First-principles data

The (100) surface plane of NbTaN$_{2}$ (space group No. 44) (5.9-Å-thick slab) was studied in DFT-PBE, where its γ$_{surf}$ equals 2.89 J m⁻².

Within PBEsol+U, the (001) surface plane of NiO (nickel oxide) (space group No. 225) (6.1-Å-thick slab) (remark: doubtful: it includes the strain energy of another functional's geometry) is found to have a γ$_{surf}$ of 0.39 J m⁻².

Within DFT (LDA), the (001) surface plane of Cr$_{3}$Se$_{4}$ (space group No. 12) (11.2-Å-thick slab) (remark: doubtful: it includes the strain energy of another functional's geometry) is found to have a γ$_{surf}$ of 1.43 J m⁻².

The (010) surface plane of Na$_{2}$K$_{3}$Cl$_{5}$ (space group No. 71) (9.1-Å-thick slab) was studied in DFT-PBEsol, where its γ$_{surf}$ equals 0.12 J m⁻².

The (010) surface plane of Sn$_{4}$Cu$_{3}$Au (space group No. 12) (8.4-Å-thick slab) was studied in RPBE (remark: doubtful: it includes the strain energy of another functional's geometry), where its γ$_{surf}$ equals 0.72 J m⁻².

Within DFT-PBE, the (001) surface plane of B20 cobalt monosilicide (space group No. 198) (8.9-Å-thick slab) is found to have a γ$_{surf}$ of 1.91 J m⁻².

The (11-20) surface of HfTaN2 (space group P-6m2) (9.0 Å film) was studied in DFT-r2SCAN (remark: doubtful: it includes the strain energy of another functional's geometry), where its γ$_{surf}$ equals 2.52 J m⁻².

The (100) surface plane of Co$_{2}$GeSi (space group No. 4) (13.6-Å-thick slab) was studied in DFT-PBE, where its γ$_{surf}$ equals 1.45 J m⁻².

The (001) surface plane of Au (gold) (14.6-Å-thick slab) was studied in PET-OMAD-S (machine-learned potential), where its γ$_{surf}$ equals 1.21 J m⁻². As measured, Au (Fm-3m) has a mean surface energy of 1.39 J/m² (at the melting point).

The (110) surface plane of BeCo$_{2}$Ti (space group No. 225) (7.9-Å-thick slab) was studied in DFT-PBEsol (remark: doubtful: it includes the strain energy of another functional's geometry), where its γ$_{surf}$ equals 2.82 J m⁻².

The (100) surface plane of TaAsP (space group No. 12) (12.0-Å-thick slab) was studied in MACE-MPA-0+D3(BJ) (machine-learned potential), where its γ$_{surf}$ equals 2.00 J m⁻².

The (100) surface plane of Al$_{3}$Ga$_{2}$As$_{5}$ (space group No. 119) (8.1-Å-thick slab) was studied in PBE+D3(BJ) (remark: doubtful: it includes the strain energy of another functional's geometry), where its γ$_{surf}$ equals 0.91 J m⁻².

Within DFT-r2SCAN, the (100) surface of OsSb2 (space group Pnnm) (8.9 Å film) is found to have a γ$_{surf}$ of 1.99 J m⁻².

Within DFT-PBEsol, the (100) surface of In5P3Sb2 (space group Imm2) (8.6 Å film) is found to have a γ$_{surf}$ of 0.53 J m⁻².

The (100) surface plane of SnGeO$_{4}$ (space group No. 113) (6.9-Å-thick slab) was studied in rigid-ion Morse (force field), where its γ$_{surf}$ equals 2.04 J m⁻².

Within PET-OMat-S (machine-learned potential), the (11-20) surface plane of hexagonal tantalum diboride (9.3-Å-thick slab) is found to have a γ$_{surf}$ of 2.48 J m⁻².